Calculated properties

Ba2OS (Pnma) | r²SCAN+rVV10 | heat of formation -2.51 eV/atom